Calculated properties

With OFR2, we obtain for Ca2AgAl7 (P-4m2) an E_f of -0.25 eV atom⁻¹.
Calculations on orthorhombic W7Cr2V3 (#71) with SevenNet-0 (machine-learned potential) yield a polycrystalline shear modulus in the Voigt-Reuss-Hill approximation of 34.12 GPa, a Young's modulus (Voigt–Reuss–Hill average) of 98.20 GPa, a maximum zone-centre vibrational frequency of the computational cell of 220.8 cm^-1, an energy of mixing ΔE_mix (reference states: VW3 and VCr3, both in space group Fm-3m) of -60.34 meV/atom, a Voigt-Reuss-Hill Poisson ratio ν_VRH of 0.439 and a polycrystalline longitudinal sound velocity of 4.651 km/s.
Calculations on Ru2Al3 (I4/mmm) (+1.12% shear strain between [100] and [001]) with DFT-r2SCAN yield a lowest Γ-point phonon frequency excluding acoustic modes (imaginary reported as negative) of 148.2 cm^-1.
Calculations on monoclinic Tl3Ag3Te4Se2 (#12) with PET-MAD-S 1.6 (machine-learned potential) yield a polycrystalline shear modulus in the Voigt-Reuss-Hill approximation of 18.40 GPa, a Young's modulus (Voigt–Reuss–Hill average) of 48.74 GPa, a maximum zone-centre vibrational frequency of the computational cell of 138.0 cm^-1, an energy of mixing ΔE_mix (reference states: AgTlSe2 and AgTlTe2, both in space group R-3m) of 1.628 meV/atom, a Voigt-Reuss-Hill Poisson ratio ν_VRH of 0.325 and a polycrystalline longitudinal sound velocity of 2.922 km/s.
Calculations on MgHgTe2 (I-42d) (at 1 GPa) with PET-OMAD-S (machine-learned potential) yield a cell volume per atom of 33.1 Å3/atom.
Calculations on tetragonal Co3Ni2Cu (#123) with OFR2 (remark: doubtful: it includes the strain energy of another functional's geometry) yield an E_f of 0.06 eV atom⁻¹.
Calculations on MgAl2O4 (Cmcm) (-0.5% uniaxial strain along [001]) with DFT-PBEsol yield a strain energy of 0.239 meV/atom and a uniaxial normal stress (compression negative) of -1.791 GPa.
With DFT-PBEsol, we obtain for orthorhombic GaTa (#63) a near-Fermi-level density of states (DOS, window half-width ≈ 0.2 eV) of 0.228 states/eV per atom and an average band velocity magnitude at EF of 5.178 10⁵ m/s.
With DFT-HSE06, we obtain for Zn4SnSb (P4/mmm) (remark: without LO-TO splitting) a highest phonon wavenumber at q = 0 (without LO–TO splitting) of 165 cm^-1.
With DFT-PBEsol, we obtain for Pb2SnSe2Te (P-3m1) (+1.5% biaxial strain in the (10-10) plane) (remark: without LO-TO splitting) a highest phonon wavenumber at q = 0 (without LO–TO splitting) of 138 cm^-1.
With M06-SX, we obtain for tetragonal CuMoNb2 (#123) a calculated electronic band gap of 0.00 eV.
With TM, we obtain for cubic SnSr6S8 (#225) a cell volume per atom of 28.1 Å3/atom.